crystal & space group & method & heat of formation [eV per atom] \\
\hline
orthorhombic Be2PN3 & Cmc2_1, no. 36 & rMS-RPBEl & -0.91 \\